Relaxed structures from a DFT study of these cases:
- C on Si's site with added H near the interface of nitrided SiO2 on 4H-SiC(11-20)
- C on Si's site near the interface of nitrided SiO2 on 4H-SiC(11-20)

They can include metastable forms and reference structures, such as a clean host or a free molecule. Learned potentials proposed many of the starting structures, and made any amorphous part.

A periodic cell (C69H5N12O60Si106, charge +1), relaxed in r2SCAN:
252
Lattice="10.6618 0 0 0 10.0772 0 0.2082 1.0451 27.3764" pbc="T T T"
Si 2.632 0.173 0.601
C 2.722 2.132 0.566
Si 0.947 2.882 0.637
Si 8.015 0.401 0.728
Si 9.948 5.388 0.681
Si 6.195 7.817 0.716
C 6.301 9.69 0.708
Si 6.266 2.854 0.785
Si 4.586 5.288 0.78
Si 0.932 7.844 0.774
N 7.851 2.152 0.915
N 0.873 4.644 0.857
N 6.21 4.607 0.904
N 4.622 7.039 0.914
N 10.006 7.137 0.907
N 1.003 9.607 0.858
C 0.04 2.129 2.138
C 8.932 4.668 2.128
C 3.616 9.66 2.134
Si 0.072 0.24 2.174
Si 5.373 0.264 2.203
Si 3.581 2.745 2.204
Si 8.91 2.778 2.177
C 3.58 4.643 2.225
Si 1.817 5.274 2.205
Si 7.162 5.285 2.201
C 1.871 7.155 2.226
C 7.201 7.172 2.163
Si 3.642 7.754 2.211
Si 8.976 7.8 2.185
C 8.96 9.701 2.163
C 5.346 2.147 2.251
Si 2.717 0.219 3.713
Si 8.067 0.248 3.736
C 2.692 2.118 3.733
Si 0.917 2.752 3.723
Si 9.819 5.283 3.728
Si 6.294 7.798 3.741
C 0.936 9.687 3.748
C 6.284 9.69 3.736
C 8.062 2.151 3.756
Si 6.27 2.767 3.766
C 0.932 4.645 3.754
C 6.282 4.661 3.767
Si 4.492 5.274 3.764
C 4.514 7.175 3.774
C 9.826 7.184 3.759
Si 0.954 7.794 3.758
Si 0.058 0.239 5.285
Si 5.392 0.238 5.275
C 0.048 2.133 5.283
C 5.38 2.133 5.297
Si 3.598 2.75 5.276
Si 8.937 2.761 5.29
C 3.602 4.64 5.297
C 8.936 4.65 5.281
Si 1.824 5.272 5.286
Si 7.161 5.282 5.295
C 1.838 7.17 5.297
C 7.171 7.177 5.295
Si 3.617 7.796 5.293
Si 8.945 7.799 5.291
C 3.612 9.685 5.273
C 8.943 9.687 5.286
C 2.715 2.132 6.828
C 8.046 2.135 6.835
Si 0.939 2.756 6.817
Si 6.269 2.76 6.826
C 0.939 4.644 6.831
C 6.272 4.65 6.838
Si 4.493 5.275 6.827
Si 9.827 5.277 6.818
C 4.499 7.172 6.839
C 9.831 7.172 6.835
Si 0.945 7.795 6.825
Si 6.276 7.796 6.831
C 0.945 9.684 6.836
C 6.276 9.684 6.823
Si 2.72 10.316 6.815
Si 8.052 10.318 6.819
Si 5.384 10.319 8.348
C 5.379 2.136 8.365
C 10.714 2.13 8.367
Si 3.603 2.758 8.366
Si 8.938 2.755 8.364
C 3.603 4.646 8.369
C 8.937 4.642 8.366
Si 1.826 5.276 8.36
Si 7.163 5.275 8.368
C 1.829 7.171 8.366
C 7.171 7.168 8.387
Si 3.607 7.798 8.365
Si 8.944 7.792 8.364
C 3.607 9.687 8.367
C 8.945 9.681 8.369
Si 10.721 10.315 8.372
C 2.712 2.133 9.924
C 8.044 2.128 9.913
Si 0.934 2.754 9.902
Si 6.265 2.753 9.896
C 0.937 4.643 9.906
C 6.272 4.65 9.914
Si 4.497 5.278 9.893
Si 9.819 5.267 9.9
C 4.507 7.175 9.9
C 9.82 7.163 9.916
Si 0.956 7.79 9.903
Si 6.271 7.802 9.913
C 0.947 9.681 9.935
C 6.278 9.683 9.881
Si 2.723 10.314 9.909
Si 8.054 10.314 9.891
C 5.388 2.11 11.434
C 3.627 4.658 11.443
Si 1.843 5.264 11.428
C 1.876 7.173 11.425
Si 8.939 7.79 11.442
Si 5.395 10.272 11.412
C 10.703 2.13 11.451
Si 8.915 2.742 11.453
Si 3.599 2.756 11.461
C 8.912 4.645 11.454
Si 7.128 5.292 11.46
Si 3.677 7.796 11.452
C 3.605 9.687 11.463
C 8.958 9.676 11.45
Si 10.729 10.313 11.476
C 7.087 7.234 11.554
C 6.333 7.763 12.894
C 6.301 9.479 12.931
Si 8.011 10.27 12.92
C 8 2.083 13.031
Si 0.903 2.729 13.006
Si 6.241 2.74 12.975
C 0.94 4.626 12.982
C 6.257 4.617 13.008
Si 4.516 5.299 12.988
Si 9.847 5.269 12.955
C 4.77 7.221 12.994
C 9.91 7.173 12.962
Si 1.039 7.779 12.979
Si 2.727 10.33 13.018
C 2.673 2.136 13.053
C 0.953 9.67 13.099
N 7.205 7.189 14.083
N 5.244 2.074 14.25
N 2.13 7.089 14.186
N 10.572 2.013 14.328
N 3.522 4.618 14.308
Si 1.91 5.371 14.408
Si 7.179 5.406 14.412
Si 8.855 7.728 14.355
N 8.97 9.579 14.401
Si 5.38 10.375 14.358
Si 8.97 2.76 14.521
Si 3.67 2.855 14.475
C 8.959 4.668 14.525
Si 3.712 7.806 14.457
C 3.677 9.663 14.49
Si 10.683 10.364 14.579
H 8.409 9.852 15.221
H 3.187 9.997 15.414
O 6.423 10.08 15.567
O 0.884 5.238 15.698
O 9.461 7.082 15.728
H 8.406 2.238 15.789
O 6.45 5.021 15.796
Si 9.929 5.49 15.909
O 4.25 7.308 15.901
O 3.169 2.525 16.004
O 0.414 9.9 16.099
O 4.158 4.698 17.124
Si 5.739 5.075 17.233
Si 6.395 10.026 17.171
Si 3.342 3.335 17.423
O 9.525 5.045 17.403
Si 4.645 7.599 17.44
O 5.137 9.132 17.607
O 7.798 9.374 17.577
O 6.39 1.435 17.732
Si 0.538 9.99 17.749
O 5.842 6.576 17.812
O 0.381 1.465 18.118
O 1.895 3.586 18.067
O 6.427 4.002 18.213
O 1.969 9.464 18.271
O 3.405 7.35 18.436
O 4.226 2.529 18.523
O 10.085 9.146 18.574
Si 5.837 2.581 18.708
Si 0.943 2.678 19.018
Si 9.86 5.031 18.991
Si 8.531 9.288 19.022
O 0.417 6.061 19.299
Si 2.747 8.516 19.346
O 10.316 3.549 19.443
O 7.874 8.025 19.774
O 8.599 5.499 19.898
O 8.271 10.597 19.941
O 3.963 9.297 20.058
O 6.329 2.337 20.204
O 1.811 2.162 20.269
O 1.774 7.92 20.489
Si 0.645 6.798 20.734
Si 8.415 6.872 20.767
Si 7.214 1.214 20.97
O 9.884 7.419 21.213
O 6.15 10.156 21.448
Si 4.566 9.781 21.477
Si 2.35 1.837 21.748
O 3.747 1.045 21.815
O 1.022 5.718 21.882
O 7.45 6.637 22.026
O 8.061 1.97 22.122
O 1.18 0.97 22.467
O 4.306 8.594 22.539
O 2.65 3.17 22.62
O 9.687 4.118 22.644
O 7.006 4.227 22.933
Si 8.329 3.286 23.044
Si 0.182 5.163 23.161
Si 6.836 5.802 23.293
O 5.3 6.311 23.556
Si 4.94 7.888 23.847
O 10.178 6.375 23.966
O 6.393 8.537 24.06
Si 1.02 10.848 24.067
Si 2.319 3.399 24.19
O 1.217 4.561 24.236
O 10.13 10.727 24.43
O 1.907 9.594 24.525
O 8.583 2.795 24.573
O 7.692 5.991 24.664
O 1.642 2.069 24.812
O 7.558 10.53 25.021
O 3.605 3.744 25.088
Si 9.099 6.667 25.114
O 4.005 8.226 25.137
O 8.888 8.267 25.052
Si 8.894 1.338 25.196
Si 7.431 8.94 25.203
Si 2.847 9.176 25.771
Si 4.044 3.994 26.619
O 9.539 6.127 26.578
O 6.907 8.4 26.628
O 3.391 10.494 26.618
O 9.173 1.319 26.783
O 5.596 3.474 26.834
H 0.408 3.616 26.782
O 4.112 5.622 26.848
O 1.886 8.371 26.798
H 5.97 11.081 27.193

A periodic cell (C69H5N12O60Si106, charge +1), relaxed in r2SCAN:
252
Lattice="10.6618 0 0 0 10.0772 0 0.2082 1.0451 27.3764" pbc="T T T"
Si 2.636 0.171 0.6
C 2.727 2.131 0.565
Si 0.951 2.881 0.637
Si 8.019 0.399 0.73
Si 9.953 5.387 0.685
Si 6.199 7.816 0.715
C 6.305 9.689 0.705
Si 6.272 2.853 0.785
Si 4.59 5.287 0.78
Si 0.935 7.843 0.772
N 7.857 2.15 0.912
N 0.877 4.644 0.856
N 6.214 4.606 0.903
N 4.625 7.038 0.911
N 10.01 7.137 0.905
N 1.006 9.606 0.854
C 0.044 2.128 2.136
C 8.935 4.668 2.128
C 3.62 9.659 2.131
Si 0.076 0.239 2.173
Si 5.377 0.264 2.202
C 5.35 2.147 2.25
Si 3.585 2.745 2.204
Si 8.914 2.777 2.177
C 3.584 4.642 2.224
Si 1.821 5.274 2.204
Si 7.166 5.285 2.202
C 1.874 7.154 2.223
C 7.205 7.172 2.16
Si 3.646 7.754 2.21
Si 8.979 7.8 2.185
C 8.963 9.7 2.163
Si 2.72 0.219 3.712
Si 8.07 0.248 3.736
C 2.696 2.118 3.732
Si 0.92 2.752 3.723
Si 9.822 5.283 3.728
Si 6.298 7.799 3.74
C 0.94 9.687 3.745
C 6.287 9.691 3.734
C 8.065 2.151 3.754
Si 6.273 2.767 3.766
C 0.935 4.645 3.752
C 6.285 4.662 3.766
Si 4.495 5.275 3.764
C 4.517 7.176 3.772
C 9.83 7.184 3.757
Si 0.957 7.794 3.756
Si 0.061 0.24 5.283
Si 5.395 0.239 5.274
C 0.051 2.134 5.281
C 5.383 2.135 5.296
Si 3.601 2.751 5.277
Si 8.94 2.762 5.289
C 3.604 4.641 5.296
C 8.939 4.651 5.279
Si 1.826 5.273 5.286
Si 7.164 5.284 5.295
C 1.841 7.171 5.294
C 7.173 7.178 5.293
Si 3.619 7.797 5.292
Si 8.948 7.8 5.29
C 3.615 9.686 5.271
C 8.946 9.689 5.283
C 2.717 2.133 6.829
C 8.049 2.137 6.833
Si 0.941 2.757 6.818
Si 6.272 2.762 6.826
C 0.941 4.645 6.829
C 6.274 4.651 6.837
Si 4.496 5.277 6.827
Si 9.829 5.28 6.818
C 4.501 7.173 6.837
C 9.833 7.173 6.832
Si 0.947 7.797 6.822
Si 6.279 7.799 6.83
C 0.948 9.686 6.832
C 6.278 9.687 6.82
Si 2.722 10.318 6.815
Si 8.056 10.319 6.817
Si 5.388 10.322 8.347
C 5.381 2.139 8.364
C 10.716 2.132 8.366
Si 3.605 2.759 8.367
Si 8.939 2.757 8.365
C 3.604 4.648 8.369
C 8.939 4.644 8.364
Si 1.827 5.278 8.358
Si 7.165 5.278 8.367
C 1.831 7.173 8.362
C 7.172 7.171 8.385
Si 3.608 7.801 8.361
Si 8.946 7.797 8.363
C 3.61 9.69 8.367
C 8.947 9.685 8.361
Si 10.722 10.316 8.37
C 2.714 2.136 9.927
C 8.046 2.132 9.911
Si 0.932 2.754 9.905
Si 6.27 2.755 9.896
C 0.936 4.644 9.902
C 6.273 4.654 9.913
Si 4.499 5.28 9.892
Si 9.818 5.271 9.9
C 4.51 7.177 9.898
C 9.819 7.167 9.913
Si 0.953 7.794 9.896
Si 6.277 7.809 9.913
C 0.951 9.683 9.929
C 6.281 9.687 9.876
Si 2.725 10.317 9.91
Si 8.06 10.316 9.892
C 5.391 2.115 11.434
C 10.705 2.131 11.45
C 3.626 4.659 11.446
Si 1.838 5.265 11.42
C 1.874 7.174 11.419
Si 3.668 7.807 11.433
Si 8.943 7.806 11.447
C 8.952 9.689 11.435
Si 5.413 10.274 11.415
Si 8.913 2.74 11.459
Si 3.604 2.753 11.463
C 8.912 4.646 11.45
Si 7.133 5.301 11.455
C 3.615 9.694 11.467
Si 10.725 10.311 11.473
C 7.089 7.242 11.552
Si 9.841 5.285 12.949
C 6.346 7.781 12.898
C 6.312 9.487 12.928
C 8.002 2.09 13.034
Si 0.887 2.714 13.018
Si 6.255 2.744 12.971
C 0.932 4.618 12.968
C 6.259 4.629 13.011
Si 4.523 5.304 12.973
C 4.776 7.225 12.99
C 9.901 7.174 12.966
Si 1.01 7.799 12.956
Si 2.723 10.329 13.022
Si 8.062 10.254 12.986
C 2.676 2.141 13.068
C 0.966 9.681 13.092
N 7.206 7.218 14.083
N 5.243 2.086 14.246
N 2.119 7.094 14.17
N 10.561 2.011 14.334
N 3.524 4.658 14.337
N 9.007 9.588 14.335
Si 5.401 10.384 14.347
Si 1.874 5.37 14.373
Si 7.209 5.442 14.39
Si 3.672 7.825 14.367
Si 8.858 7.845 14.371
Si 8.965 2.762 14.527
Si 3.678 2.864 14.473
C 8.963 4.682 14.52
C 3.694 9.651 14.523
Si 10.593 10.33 14.566
H 3.182 9.989 15.432
O 6.425 10.121 15.559
O 0.882 5.268 15.689
O 9.455 7.114 15.724
H 8.388 2.289 15.805
O 6.47 5.07 15.793
Si 9.918 5.532 15.89
H 3.969 6.139 15.916
O 4.152 7.122 15.935
O 3.202 2.554 16.019
O 0.442 9.888 16.081
O 4.219 4.727 17.12
Si 6.41 9.998 17.137
Si 5.833 5.041 17.25
Si 3.365 3.36 17.429
O 9.531 5.086 17.396
Si 4.674 7.561 17.541
O 5.1 9.086 17.476
O 7.747 9.296 17.621
Si 0.541 9.985 17.714
O 6.351 1.364 17.796
O 5.879 6.55 17.845
O 0.451 1.467 18.096
O 1.926 3.628 18.074
O 6.495 3.947 18.201
O 1.96 9.414 18.262
O 4.247 2.585 18.545
O 3.414 7.311 18.483
O 10.078 9.178 18.569
Si 5.855 2.554 18.734
Si 0.965 2.692 19.002
Si 9.875 5.046 18.977
Si 8.529 9.286 19.035
O 0.437 6.066 19.31
O 10.327 3.554 19.407
Si 2.735 8.511 19.364
O 7.891 8.032 19.823
O 8.618 5.505 19.897
O 8.272 10.607 19.941
O 3.986 9.28 20.033
O 6.338 2.349 20.236
O 1.822 2.187 20.267
O 1.787 7.914 20.521
Si 0.658 6.785 20.755
Si 8.435 6.864 20.79
Si 7.224 1.21 20.984
O 9.903 7.407 21.24
O 6.153 10.15 21.442
Si 4.572 9.77 21.469
Si 2.353 1.841 21.744
O 3.741 1.029 21.788
O 1.036 5.697 21.892
O 7.462 6.616 22.04
O 8.069 1.956 22.141
O 1.181 0.975 22.461
O 4.312 8.58 22.525
O 2.671 3.162 22.625
O 9.691 4.107 22.646
O 7.009 4.213 22.945
Si 8.336 3.277 23.058
Si 0.187 5.148 23.171
Si 6.839 5.788 23.307
O 5.303 6.304 23.556
Si 4.943 7.882 23.843
O 10.18 6.361 23.971
O 6.396 8.534 24.053
Si 1.026 10.843 24.062
Si 2.332 3.39 24.195
O 1.223 4.546 24.241
O 10.138 10.723 24.428
O 1.916 9.588 24.513
O 8.595 2.792 24.585
O 7.693 5.98 24.675
O 1.654 2.059 24.81
O 8.889 8.259 25.044
O 7.565 10.525 25.013
O 3.617 3.74 25.089
Si 9.102 6.66 25.12
O 4.007 8.225 25.129
Si 8.902 1.331 25.2
Si 7.434 8.936 25.199
Si 2.849 9.175 25.768
Si 4.051 3.992 26.623
O 9.543 6.124 26.581
O 6.909 8.399 26.624
O 3.393 10.492 26.613
O 9.178 1.307 26.786
O 5.603 3.473 26.834
H 0.414 3.615 26.78
O 4.117 5.621 26.847
O 1.885 8.371 26.791
H 5.974 11.082 27.191

A periodic cell (C69H5N12O60Si106, charge +1), relaxed in r2SCAN:
252
Lattice="10.6618 0 0 0 10.0772 0 0.2082 1.0451 27.3764" pbc="T T T"
Si 2.639 0.174 0.603
C 2.728 2.135 0.568
Si 0.953 2.885 0.64
Si 8.02 0.404 0.732
Si 9.955 5.391 0.684
Si 6.201 7.82 0.718
C 6.307 9.693 0.709
Si 6.273 2.858 0.788
Si 4.592 5.291 0.783
Si 0.938 7.846 0.779
N 7.858 2.155 0.915
N 0.879 4.648 0.86
N 6.216 4.61 0.906
N 4.627 7.043 0.915
N 10.012 7.14 0.908
N 1.009 9.609 0.858
C 0.045 2.132 2.14
C 8.938 4.672 2.13
C 3.622 9.664 2.135
Si 0.078 0.243 2.175
Si 5.379 0.268 2.205
Si 3.587 2.749 2.207
Si 8.916 2.782 2.18
C 3.586 4.646 2.227
Si 1.823 5.278 2.208
Si 7.168 5.289 2.204
C 1.877 7.158 2.229
C 7.207 7.176 2.165
Si 3.648 7.758 2.214
Si 8.982 7.804 2.188
C 8.966 9.705 2.165
C 5.352 2.151 2.253
Si 2.722 0.223 3.715
Si 8.072 0.253 3.738
C 2.698 2.123 3.735
Si 0.922 2.757 3.726
Si 9.824 5.288 3.73
Si 6.3 7.803 3.743
C 0.942 9.692 3.748
C 6.29 9.695 3.737
C 8.068 2.156 3.758
Si 6.275 2.772 3.768
C 0.937 4.649 3.756
C 6.288 4.666 3.769
Si 4.497 5.279 3.766
C 4.519 7.18 3.775
C 9.832 7.189 3.761
Si 0.959 7.799 3.761
Si 0.063 0.245 5.286
Si 5.397 0.243 5.276
C 0.053 2.138 5.284
C 5.385 2.139 5.299
Si 3.603 2.756 5.279
Si 8.942 2.767 5.292
C 3.607 4.646 5.299
C 8.941 4.656 5.283
Si 1.829 5.278 5.289
Si 7.167 5.288 5.297
C 1.843 7.176 5.299
C 7.176 7.183 5.297
Si 3.622 7.802 5.295
Si 8.951 7.805 5.294
C 3.617 9.691 5.273
C 8.948 9.694 5.286
C 2.72 2.139 6.83
C 8.051 2.142 6.836
Si 0.944 2.762 6.821
Si 6.274 2.767 6.828
C 0.943 4.65 6.833
C 6.277 4.657 6.84
Si 4.498 5.282 6.829
Si 9.832 5.285 6.821
C 4.504 7.179 6.84
C 9.835 7.179 6.837
Si 0.95 7.803 6.827
Si 6.281 7.804 6.834
C 0.95 9.691 6.835
C 6.281 9.692 6.823
Si 2.724 10.323 6.816
Si 8.058 10.324 6.82
Si 5.389 10.327 8.349
C 5.383 2.144 8.367
C 10.719 2.138 8.37
Si 3.607 2.765 8.367
Si 8.942 2.762 8.367
C 3.607 4.654 8.37
C 8.942 4.65 8.368
Si 1.83 5.284 8.363
Si 7.169 5.284 8.368
C 1.833 7.179 8.367
C 7.175 7.176 8.391
Si 3.611 7.806 8.365
Si 8.949 7.802 8.368
C 3.612 9.695 8.366
C 8.949 9.69 8.365
Si 0.063 10.322 8.373
C 2.716 2.142 9.924
C 8.048 2.138 9.914
Si 0.936 2.761 9.908
Si 6.272 2.759 9.897
C 0.941 4.65 9.909
C 6.275 4.658 9.913
Si 4.5 5.289 9.893
Si 9.824 5.278 9.903
C 4.512 7.184 9.9
C 9.822 7.173 9.921
Si 0.958 7.8 9.904
Si 6.277 7.815 9.916
C 0.952 9.69 9.932
C 6.284 9.693 9.878
Si 2.728 10.321 9.909
Si 8.063 10.32 9.895
C 5.388 2.116 11.437
C 3.631 4.667 11.444
Si 1.843 5.273 11.431
Si 7.14 5.311 11.443
C 1.878 7.18 11.426
Si 3.675 7.811 11.445
C 8.955 9.695 11.438
Si 5.41 10.273 11.415
C 10.709 2.138 11.455
Si 8.92 2.745 11.458
Si 3.6 2.764 11.46
C 8.918 4.654 11.457
Si 8.948 7.813 11.455
C 3.615 9.699 11.459
Si 10.729 10.315 11.478
C 7.09 7.249 11.563
C 6.324 7.785 12.897
C 6.311 9.494 12.934
C 8.005 2.092 13.033
Si 0.895 2.726 13.021
Si 6.26 2.744 12.954
C 0.944 4.631 12.991
C 6.262 4.632 12.999
Si 4.514 5.319 12.98
Si 9.858 5.296 12.952
C 4.77 7.238 12.992
C 9.907 7.18 12.978
Si 1.03 7.802 12.974
Si 2.722 10.337 13.01
Si 8.063 10.252 12.989
C 2.678 2.146 13.05
C 0.965 9.686 13.091
N 7.212 7.197 14.109
N 2.133 7.108 14.183
N 10.567 2.012 14.339
N 5.275 2.145 14.289
N 3.531 4.638 14.318
Si 7.249 5.45 14.314
N 9.006 9.588 14.341
Si 1.908 5.394 14.407
Si 3.706 7.835 14.44
Si 8.876 7.847 14.39
Si 5.392 10.394 14.359
Si 8.975 2.754 14.522
Si 3.656 2.872 14.46
C 8.962 4.685 14.533
C 3.684 9.692 14.484
Si 10.601 10.326 14.571
H 3.18 10.021 15.402
H 6.132 3.842 15.475
O 6.411 10.104 15.566
O 0.887 5.262 15.705
O 9.465 7.111 15.742
H 8.378 2.296 15.798
O 6.361 4.765 15.756
Si 9.934 5.53 15.908
O 4.255 7.331 15.886
O 3.177 2.537 16
O 0.44 9.872 16.082
O 4.127 4.694 17.177
Si 6.458 10.04 17.15
Si 5.687 5.048 17.317
Si 3.316 3.302 17.437
O 9.511 5.052 17.393
Si 4.7 7.63 17.401
O 5.202 9.141 17.621
O 7.833 9.378 17.594
O 6.428 1.457 17.717
O 5.935 6.578 17.656
Si 0.558 9.929 17.719
O 0.425 1.399 18.132
O 1.879 3.556 18.078
O 1.991 9.37 18.229
O 6.407 3.995 18.265
O 4.227 2.499 18.518
O 3.526 7.318 18.456
O 10.115 9.107 18.589
Si 5.835 2.539 18.731
Si 0.928 2.634 19.025
Si 9.859 4.999 18.979
Si 8.562 9.268 19.03
O 0.437 5.997 19.3
Si 2.785 8.472 19.331
O 10.283 3.499 19.407
O 7.892 8.002 19.775
O 8.606 5.476 19.895
O 8.295 10.571 19.965
O 3.962 9.298 20.058
O 6.329 2.297 20.22
O 1.806 2.165 20.287
O 1.819 7.849 20.465
Si 0.671 6.751 20.725
Si 8.438 6.851 20.766
Si 7.23 1.18 20.988
O 9.915 7.389 21.197
Si 4.568 9.77 21.481
O 6.157 10.128 21.457
O 3.758 1.042 21.812
Si 2.357 1.829 21.76
O 1.038 5.685 21.888
O 7.473 6.623 22.028
O 8.063 1.955 22.134
O 1.191 0.957 22.477
O 4.303 8.583 22.542
O 2.66 3.16 22.632
O 9.691 4.104 22.642
O 7.011 4.218 22.933
Si 8.333 3.276 23.051
Si 0.187 5.145 23.166
Si 6.847 5.794 23.295
O 5.311 6.306 23.55
Si 4.945 7.881 23.849
O 10.182 6.364 23.961
O 6.398 8.532 24.06
Si 1.029 10.837 24.078
Si 2.326 3.389 24.202
O 1.213 4.543 24.247
O 10.138 10.723 24.436
O 1.915 9.581 24.532
O 8.589 2.791 24.579
O 7.7 5.981 24.667
O 1.656 2.056 24.823
O 8.893 8.26 25.045
O 7.566 10.525 25.018
O 3.612 3.746 25.093
Si 9.107 6.661 25.114
O 4.014 8.219 25.141
Si 8.901 1.334 25.201
Si 7.438 8.936 25.203
Si 2.857 9.169 25.779
Si 4.051 3.996 26.625
O 9.549 6.127 26.578
O 6.916 8.4 26.63
O 3.399 10.491 26.621
O 9.178 1.316 26.787
O 5.603 3.477 26.837
H 0.415 3.618 26.784
O 1.894 8.367 26.805
O 4.118 5.625 26.85
H 5.975 11.085 27.194
